Simulation summary

NbZrZn<sub>2</sub> (space group Cmm2, no. 35) was studied in PBEsol, where its density of states within about 0.4 eV of the Fermi level equals 0.670 states/eV per atom.
Neutral Nb<sub>Ta</sub> in TaNbAl<sub>6</sub> (space group Cmmm, no. 65) (32-atom host supercell) was studied in r2SCAN, where its density of states within about 0.4 eV of the Fermi level equals 0.135 states/eV per atom.
Zr<sub>Hf</sub> in TiHfCN (space group P4/mmm, no. 123) (with 12.5% zirconium and +0.5% equibiaxial strain parallel to (001) in the ordered crystal's frame) was studied in PBE, where its density of states within about 0.4 eV of the Fermi level equals 0.287 states/eV per atom.
Within LDA, MgPd<sub>2</sub>PtN<sub>3</sub>F<sub>3</sub> (space group Pm, no. 6) is found to have a density of states within about 0.4 eV of the Fermi level of 0.370 states/eV per atom.
Within PBEsol, neutral V<sub>Si</sub> (next to 4 Ni) in CoNi<sub>3</sub>Si<sub>8</sub> (space group Cmmm, no. 65) (24-atom host supercell) is found to have a density of states within about 0.4 eV of the Fermi level of 0.276 states/eV per atom.
Within PBE, neutral V<sub>Nb</sub> in NbSiC<sub>2</sub> (space group R3m, no. 160) (28-atom host supercell) (remark: doubtful) is found to have a density of states within about 0.4 eV of the Fermi level of 0.272 states/eV per atom.
Pt<sub>Pd</sub> (next to 2 Ag, 4 Au and 6 Pd) in Pd<sub>2</sub>AuAg (space group P2/m, no. 10) (1/16 substitution) was studied in PBE, where its density of states within about 0.4 eV of the Fermi level equals 0.553 states/eV per atom.
Within PBE, Pb substituting for Pt in PtPd2 (space group P-3m1) (25% Pb) (remark: doubtful) is found to have a density of states within about 0.4 eV of the Fermi level of 1.157 states/eV per atom.
WHfO4 (space group P-421m) was studied in AM05, where its density of states within about 0.4 eV of the Fermi level equals 0.367 states/eV per atom.
Li<sub>3</sub>Mg<sub>3</sub>Ag<sub>2</sub> (space group Amm2, no. 38) was studied in vdW-DF-C09, where its density of states within about 0.4 eV of the Fermi level equals 0.343 states/eV per atom.
Within rev-vdW-DF2, Pt3S2Se4 (space group C2/m) is found to have a density of states within about 0.4 eV of the Fermi level of 0.247 states/eV per atom.
Within r2SCAN+D3(BJ), Bi<sub>2</sub>Pd (space group I4/mmm, no. 139) is found to have a density of states within about 0.4 eV of the Fermi level of 0.384 states/eV per atom.
Within LDA, Au<sub>3</sub>Mg<sub>2</sub> (space group P-3m1, no. 164) is found to have a density of states within about 0.4 eV of the Fermi level of 0.335 states/eV per atom.
Within PBEsol, Hf4TiCrN6 (space group Cmmm) is found to have a density of states within about 0.4 eV of the Fermi level of 0.344 states/eV per atom, a spin polarisation near the Fermi level of 4.76 % and a largest spin moment on one atom of 2.604 μB.
Within rSCAN, VTaC2 (space group R-3m) is found to have a density of states within about 0.4 eV of the Fermi level of 0.399 states/eV per atom.
hcp zirconium was studied in PBE, where its density of states within about 0.4 eV of the Fermi level equals 1.085 states/eV per atom.
A neutral S-on-Se antisite (next to 3 W) in WHfS2Se2 (space group P3m1) (24-atom cell) was studied in LDA, where its density of states within about 0.4 eV of the Fermi level equals 0.200 states/eV per atom.
Within PBE, In<sub>Al</sub> in Nb<sub>2</sub>AlC MAX phase (space group P6<sub>3</sub>/mmc, no. 194) (1/8 substitution) is found to have a density of states within about 0.4 eV of the Fermi level of 0.363 states/eV per atom.
CSi7 (space group Amm2) was studied in PBE, where its density of states within about 0.4 eV of the Fermi level equals 0.111 states/eV per atom.
Li<sub>9</sub>Al<sub>4</sub> (space group P-1, no. 2) was studied in PBE+D3(BJ), where its density of states within about 0.4 eV of the Fermi level equals 0.266 states/eV per atom.
Within PBEsol, neutral V<sub>Mo</sub> (site 1 of 2) in WMoN<sub>2</sub> (space group P3m1, no. 156) (32-atom host supercell) is found to have a density of states within about 0.4 eV of the Fermi level of 0.351 states/eV per atom.
Hf<sub>2</sub>Zr<sub>2</sub>C<sub>3</sub> (space group R3m, no. 160) was studied in PBEsol, where its density of states within about 0.4 eV of the Fermi level equals 0.369 states/eV per atom.
Ti<sub>2</sub>Fe<sub>3</sub>Ga (space group P6<sub>3</sub>/mmc, no. 194) was studied in PBEsol (remark: doubtful), where its density of states within about 0.4 eV of the Fermi level equals 0.725 states/eV per atom, its spin polarisation near the Fermi level equals 7.24 % and its largest spin moment on one atom equals 1.627 μB.
Sb substituting for Ta (site 4 of 4) in Ta2NbN3 (space group P3) (8.33% Sb) was studied in optB88-vdW, where its density of states within about 0.4 eV of the Fermi level equals 0.140 states/eV per atom.
Within AM05, V<sub>3</sub>As<sub>2</sub>Se<sub>3</sub> (space group P31m, no. 157) is found to have a density of states within about 0.4 eV of the Fermi level of 0.790 states/eV per atom, a spin polarisation near the Fermi level of 37.31 % and a largest spin moment on one atom of 1.128 μB.
Neutral Hg<sub>Te</sub> (next to 6 Hg) in Hg<sub>2</sub>Sb<sub>2</sub>Te<sub>5</sub> (space group P-3m1, no. 164) (36-atom host supercell) was studied in PBE+D3(BJ), where its density of states within about 0.4 eV of the Fermi level equals 0.336 states/eV per atom.
Zr<sub>4</sub>Si<sub>5</sub>Ge<sub>3</sub> (space group Cm, no. 8) was studied in r2SCAN, where its density of states within about 0.4 eV of the Fermi level equals 0.233 states/eV per atom.
Ga substituting for Si (site 3 of 4) in Pt3PdSi4 (space group Pm) (1 in 16) was studied in PBE, where its density of states within about 0.4 eV of the Fermi level equals 0.246 states/eV per atom.
Neutral Ni<sub>Co</sub> (site 3 of 3) in Co<sub>3</sub>NiB<sub>2</sub> (space group Cmmm, no. 65) (36-atom host supercell) was studied in PBEsol, where its density of states within about 0.4 eV of the Fermi level equals 0.977 states/eV per atom, its spin polarisation near the Fermi level equals -37.28 %, its net spin moment of the cell equals 14.49 μB and its largest spin moment on one atom equals 1.042 μB.
HfZrN2 (space group P-6m2) was studied in WC, where its density of states within about 0.4 eV of the Fermi level equals 0.274 states/eV per atom.
Neutral V<sub>N</sub> in ε-dititanium nitride (space group P4<sub>2</sub>/mnm, no. 136) (24-atom host supercell) was studied in PBEsol, where its density of states within about 0.4 eV of the Fermi level equals 0.615 states/eV per atom.
MoRu<sub>5</sub> (space group P-6m2, no. 187) was studied in LDA, where its density of states within about 0.4 eV of the Fermi level equals 0.871 states/eV per atom.